Calculated properties

At the PBE level, trigonal La₂YLuO₆ (space group P3m1) (remark: doubtful) shows a hole mass (harmonic mean over directions) of 4.180 m_e. According to r2SCAN, monoclinic GeSi₃O₈ (space group C2/m) (+2% uniaxial deformation along [001]) has a hole mass (harmonic mean over directions) of 1.317 m_e. According to PBE, rhombohedral GeSi₄ (space group R3m) has a hole mass (harmonic mean over directions) of 0.193 m_e. According to PBE+U, Pb3SnTi2O9 (space group Cmmm) (remark: doubtful) has a hole mass (harmonic mean over directions) of 0.496 m_e. According to mBJ, orthorhombic SnGe₂SiO₈ (space group Imm2) has a hole mass (harmonic mean over directions) of 1.652 m_e. According to r2SCAN, tetragonal mercurous bromide (HgBr) (space group I4/mmm) (+0.8% uniaxial deformation along [100]) (remark: doubtful) has a hole mass (harmonic mean over directions) of 0.718 m_e. At the PBE level, rhombohedral Mg₆ZnO₇ (space group R3̄m) (+2% uniaxial deformation along [112̄0]) shows a hole mass (harmonic mean over directions) of 1.649 m_e. At the r2SCAN level, monoclinic BaMgOSe (space group Pm) shows a hole mass (harmonic mean over directions) of 0.831 m_e. At the PBE+D3(BJ) level, hexagonal GeSiC₂ (space group P6̄m2) shows a hole mass (harmonic mean over directions) of 0.523 m_e. At the PBE level, monoclinic W₄SeS₇ (space group Cm) ((100) biaxial strain, ε = -1.6%) shows a hole mass (harmonic mean over directions) of 0.716 m_e. According to PBEsol, rhombohedral alumina (Al₂O₃) (space group R3m) (uniaxial [0001] strain of +2.4%, laterally clamped) has a hole mass (harmonic mean over directions) of 0.765 m_e, an energy relative to the unstrained cell of 6.019 meV/atom and a uniaxial stress, positive in tension of 8.981 GPa. According to r2SCAN+rVV10, rhombohedral Mg₂ZrSiO₆ (space group R3) (remark: doubtful) has a hole mass (harmonic mean over directions) of 1.819 m_e.